PET-MAD-S 1.6 (machine-learned potential) predicts that ZrMoCN (R3m) has a formation energy of -0.85 eV/atom.